DFT results

According to HSE06@PBE, hafnium germanate (space group P2$_{1}$/c) has a theoretical energy band gap of 4.44 eV.
According to HSE06, Hf$_{2}$Zr$_{2}$NbN$_{5}$ (space group I4mm) has a theoretical energy band gap of 0.00 eV.
At the r²SCAN+D3(BJ) level, an isolated sheet of zinc perrhenate (space group P$\bar{3}$m1) (1 layer thick) shows a theoretical energy band gap of 4.51 eV.
At the HSE06 level, Pd4Pt2Ge3 (space group Amm2) shows a theoretical energy band gap of 0.00 eV.
According to HSE03, the Y$_{3}$RuAl$_{3}$Sn$_{2}$ (10$\bar{1}$0) surface (space group P$\bar{6}$2m) (6.2-Å-thick slab) has a theoretical energy band gap of 0.00 eV.
According to HSE06, the Nb$_{5}$SiAs$_{2}$ (100) surface (space group I4/mcm) (10.0-Å-thick slab) has a theoretical energy band gap of 0.00 eV.
At the HSE06 level, the ordered ScSe$_{0.5}$S$_{0.5}$ (11$\bar{2}$0) surface (space group P6$_{3}$/mmc) (3.7-Å-thick slab) shows a theoretical energy band gap of 0.00 eV.
At the HSE06 level, ordered Cd$_{0.5}$Zn$_{0.5}$S (space group P3m1) shows a theoretical energy band gap of 2.57 eV.
At the HSE06 level, Cu$_{4}$Ge (space group I4/m) shows a theoretical energy band gap of 0.00 eV.
At the PBEsol level, the rubidium calcium chloride (100) surface (space group I4/mcm) (7.4-Å-thick slab) shows a theoretical energy band gap of 5.04 eV.
According to HSE06, the (0001) surface of Ca2Mg4Zn (space group R-3m) (7.4 Å film) has a theoretical energy band gap of 0.00 eV.
According to HSE06, the SrCaRhGa (11$\bar{2}$0) surface (space group R3m) (6.4-Å-thick slab) has a theoretical energy band gap of 0.00 eV.
At the HSE06 level, the In$_{5}$NP$_{4}$ (11$\bar{2}$0) surface (space group R3m) (4.0-Å-thick slab) shows a theoretical energy band gap of 2.50 eV.
According to HSE12, the (10-10) surface of K2MnGeF6 (space group R-3) (5.2 Å film) has a theoretical energy band gap of 4.31 eV.
At the rVV10 level, Sb3AsS6 (space group Pmc21) shows a theoretical energy band gap of 0.87 eV.
According to HSE06, Ta3Nb3W4Mo4 (space group Cmmm) has a theoretical energy band gap of 0.00 eV.